Simulation summary

Formula & Space group & Case & Theory & Remark & ³¹P Fermi contact hyperfine constant [MHz] & ³¹P anisotropic hyperfine coupling constant b (A∥ = a + 2b) [MHz] \\
\hline
zinc-blende GaP & F-43m & Os on Ga's site, charge 0, spin 1/2, about C3v symmetry, nucleus: P with 4 Ga at 2.36 Å, 6.0 Å from the atom with the most spin, mean of 3 alike & r2SCAN on HSE06 geometries & the isotropic part lacks core polarization & 67.1 & 6.53 \\
InP & - & indium on the phosphorus site, charge +2, spin 1, about C3v symmetry, nucleus: P with 4 In at 2.52 to 2.57 Å, 4.3 Å from the atom with the most spin, mean of 6 alike & HSE06 & the ground state is unsure; the isotropic part lacks core polarization & 22.6 & 10.6 \\
HfSiO4 & I41/amd & B on Si's site next to P on Si's site, charge +1, spin 1/2, about Cs symmetry, nucleus: P with 4 O at 1.54 Å, part of the defect, 5.03 Å from the atom with the most spin & r2SCAN on HSE06 geometries & the isotropic part lacks core polarization & -0.18 & 0.26 \\
4H-SiC & - & phosphorus–magnesium defect pair (P_Si–Mg_Si), 4H polytype, charge 0, spin 1/2, on the quasi-cubic site of Si and the quasi-cubic site of Si, about C1 symmetry, nucleus: P with 4 C at 1.74 to 1.84 Å, part of the defect, 3.79 Å from the atom with the most spin & HSE06 & the isotropic part lacks core polarization & -5.28 & 0.49 \\
GaN & - & beryllium–phosphorus defect pair (Be_i–P_N), charge +1, spin 1/2, about Cs symmetry, nucleus: P with 1 Be at 2.09 Å and 4 Ga at 2.24 to 2.26 Å, part of the defect, 2.09 Å from the atom with the most spin & r2SCAN on HSE06 geometries & this charge is never the stable one; the isotropic part lacks core polarization & 69.4 & 5.59 \\
β-Si3N4 & P63/m & P on Si's site next to Ti on Si's site, charge 0, spin 1/2, about C1 symmetry, nucleus: P with 4 N at 1.58 to 1.67 Å, part of the defect, 3.01 Å from the atom with the most spin & PBEsol on HSE06 geometries & the isotropic part lacks core polarization; in a test radical the isotropic part was over 25% off the all-electron value & 198 & 6.71 \\